Simulation summary

PtNiSi (space group P3m1); PW91; near-Fermi-level density of states (DOS, window half-width ≈ 0.2 eV) 0.391 states/eV per atom
TiSSe (space group P3m1), sheet, 3 layers; PBEsol; near-Fermi-level density of states (DOS, window half-width ≈ 0.2 eV) 0.245 states/eV per atom
B2 TiRu, (110) facet, slab thickness = 6.5 Å; PBE; near-Fermi-level density of states (DOS, window half-width ≈ 0.2 eV) 0.718 states/eV per atom
monoclinic Cu2Ni (space group C2/m), (100) facet, slab thickness = 7.6 Å; PBE; near-Fermi-level density of states (DOS, window half-width ≈ 0.2 eV) 1.038 states/eV per atom
β-PdBi2, (100) facet, slab thickness = 5.0 Å; r²SCAN; near-Fermi-level density of states (DOS, window half-width ≈ 0.2 eV) 0.526 states/eV per atom
rhombohedral Mn2SbPSe6 (space group R3); rVV10; near-Fermi-level density of states (DOS, window half-width ≈ 0.2 eV) 0.368 states/eV per atom; electron spin polarization in an energy window around E_F 84.74 %; maximum spin magnetic moment on a single atom 3.758 μ_B
AuSb2 (space group Pa-3), (001) surface, 6.7 Å film; PBEsol; near-Fermi-level density of states (DOS, window half-width ≈ 0.2 eV) 0.622 states/eV per atom
Mg4Ag5Cd (space group P4/mmm), (110) surface, 7.1 Å film; r²SCAN+rVV10; near-Fermi-level density of states (DOS, window half-width ≈ 0.2 eV) 0.342 states/eV per atom
monoclinic ordered W0.6Mo0.4 (space group C2/m); PBE+rVV10L; near-Fermi-level density of states (DOS, window half-width ≈ 0.2 eV) 0.491 states/eV per atom
monoclinic ordered Sn0.5Ge0.5Se2 (space group P2/m), 2D sheet, 3-layer stack; PBE+D3(BJ) (remark: doubtful); near-Fermi-level density of states (DOS, window half-width ≈ 0.2 eV) 0.111 states/eV per atom
tetragonal ordered Ti0.5Zr0.5N (space group P4/mmm), (110) facet, slab thickness = 4.4 Å; r²SCAN; near-Fermi-level density of states (DOS, window half-width ≈ 0.2 eV) 0.533 states/eV per atom
MnSb4, thin film exposing the (110) face, approx. thickness 8 Å, Bi instead of the outermost Sb; LDA (VWN); near-Fermi-level density of states (DOS, window half-width ≈ 0.2 eV) 0.660 states/eV per atom; electron spin polarization in an energy window around E_F 6.50 %; maximum spin magnetic moment on a single atom 3.458 μ_B
MgFe2O3 (space group I4/mmm); PBE; near-Fermi-level density of states (DOS, window half-width ≈ 0.2 eV) 0.353 states/eV per atom; electron spin polarization in an energy window around E_F -89.52 %; maximum spin magnetic moment on a single atom 3.583 μ_B
orthorhombic MoWNb (space group Fmm2), (010) facet, slab thickness = 9.0 Å; PBEsol; near-Fermi-level density of states (DOS, window half-width ≈ 0.2 eV) 0.823 states/eV per atom
monoclinic IrTiSi2 (space group P21/m); PBEsol; near-Fermi-level density of states (DOS, window half-width ≈ 0.2 eV) 0.540 states/eV per atom
Ge2WCrTe6 (space group R3); LDA; near-Fermi-level density of states (DOS, window half-width ≈ 0.2 eV) 0.502 states/eV per atom; electron spin polarization in an energy window around E_F 30.84 %; maximum spin magnetic moment on a single atom 2.987 μ_B
LaRu2Si2 (space group I4/mmm), (100) surface, 4.2 Å film; r²SCAN; near-Fermi-level density of states (DOS, window half-width ≈ 0.2 eV) 0.728 states/eV per atom
cubic MnS (space group Fm-3m), (001) facet, slab thickness = 14.9 Å; LDA (remark: not the ground state); near-Fermi-level density of states (DOS, window half-width ≈ 0.2 eV) 0.787 states/eV per atom; electron spin polarization in an energy window around E_F -28.53 %; maximum spin magnetic moment on a single atom 3.750 μ_B
YAlSi (space group Cmcm), (110) surface, 7.4 Å film; WC; near-Fermi-level density of states (DOS, window half-width ≈ 0.2 eV) 0.577 states/eV per atom
orthorhombic AlTi (space group Pmmm), (110) facet, slab thickness = 9.5 Å; PBE; near-Fermi-level density of states (DOS, window half-width ≈ 0.2 eV) 1.141 states/eV per atom
monoclinic WTaS2Te2 (space group Cm), 2D sheet, 2-layer stack; r²SCAN+D3(BJ); near-Fermi-level density of states (DOS, window half-width ≈ 0.2 eV) 0.551 states/eV per atom
YFe2Si2 (space group I4/mmm), (100) surface, 7.8 Å film; PBE (remark: doubtful); near-Fermi-level density of states (DOS, window half-width ≈ 0.2 eV) 1.220 states/eV per atom
Na (space group P63/mmc), (0001) surface, 12.4 Å film; PBEsol; near-Fermi-level density of states (DOS, window half-width ≈ 0.2 eV) 0.499 states/eV per atom
AlNi, thin film exposing the (110) face, approx. thickness 8 Å, Ga instead of the outermost Al; revPBE; near-Fermi-level density of states (DOS, window half-width ≈ 0.2 eV) 0.526 states/eV per atom
tetragonal AlCrMo (space group I4mm); PBE; near-Fermi-level density of states (DOS, window half-width ≈ 0.2 eV) 0.867 states/eV per atom; Fermi velocity averaged over the Fermi surface 2.856 10⁵ m/s
rutile-type WO2, (100) facet, slab thickness = 10.0 Å; WC; near-Fermi-level density of states (DOS, window half-width ≈ 0.2 eV) 0.333 states/eV per atom
MgIn5, (10-10) film, about 10 Å thick ({11-20} on the underlying hexagonal axes); r²SCAN+D3(BJ)-ATM; near-Fermi-level density of states (DOS, window half-width ≈ 0.2 eV) 0.390 states/eV per atom
hexagonal close-packed Pb, (0001) facet, slab thickness = 14.6 Å; PBE; near-Fermi-level density of states (DOS, window half-width ≈ 0.2 eV) 0.654 states/eV per atom
orthorhombic PtTiSi2 (space group Pmn21), (100) facet, slab thickness = 5.3 Å; PBE; near-Fermi-level density of states (DOS, window half-width ≈ 0.2 eV) 0.903 states/eV per atom
IrNiCuAl3 (space group P4mm), (110) surface, 6.3 Å film; PBE; near-Fermi-level density of states (DOS, window half-width ≈ 0.2 eV) 0.553 states/eV per atom
monoclinic NiRuMo (space group C2/m), (001) facet, slab thickness = 6.0 Å; PBEsol; near-Fermi-level density of states (DOS, window half-width ≈ 0.2 eV) 1.222 states/eV per atom
tetragonal FeNi3 (space group I4/mmm); PBE; near-Fermi-level density of states (DOS, window half-width ≈ 0.2 eV) 1.016 states/eV per atom; Fermi velocity averaged over the Fermi surface 2.352 10⁵ m/s; electron spin polarization in an energy window around E_F -68.64 %; maximum spin magnetic moment on a single atom 2.828 μ_B [expt.: FeNi3 (Cu3Au type (L1_2), Pm-3m): ordered moment 2.97 μB (for Fe, 298 K, neutron diffraction and magnetization)]